DFT results

Compound  Symmetry  System  Functional  Remark  Surface energy γ [J/m2]
orthorhombic KNa2Li6Sb3  Immm, no. 71  (101) surface  r²SCAN  -  0.39
Mg7PtV16O48  P-1  (100) surface  r²SCAN  may be polar  0.94
cubic Ti2MoFe  Fm-3m, no. 225  (110) surface  r²SCAN  -  2.30
monoclinic Li4Ca3Si2N6  C2/m, no. 12  (001) surface  r²SCAN  -  1.16
orthorhombic Ba3AgCdS3F3  Pmmn, no. 59  (116) surface  r²SCAN  -  0.57
InCl  Cmcm  (010) surface  r²SCAN  -  0.07
CaPb2S3  C2/m  (11-1) surface  r2SCAN+rVV10  -  0.55
monoclinic Sr2ScNbO6  P21/c, no. 14  (100) surface  r²SCAN  -  1.32
trigonal Li3Hf2ZrIr3Si3  P3m1, no. 156  (10-12) surface  r²SCAN  may be polar  1.79
Ti7Ge16WO48  P1  (110) surface  r²SCAN  -  0.75
Sr2Ni2GeP  Cmc21  (100) surface  r²SCAN  -  0.71
orthorhombic thallium(I) orthovanadate  Imm2, no. 44  (110) surface  r2SCAN+rVV10  -  0.40